{"formula": "monoclinic zirconium(IV) oxide", "sg": "#14", "case": "tantalum replacing zirconium adjacent to strontium replacing zirconium, charge 0, spin 1/2, about C1 symmetry, nucleus: Zr with 7 O at 2.03 to 2.47 Å, 2.04 Å from the atom with the most spin", "xc": "r2SCAN on HSE06 geometries", "remark": "this charge is never the stable one; the isotropic part lacks core polarization; in a test radical the isotropic part was over 25% off the all-electron value", "axial hyperfine parameter b of ⁹¹Zr (defined by A∥ = a + 2b) [MHz]": 0.70}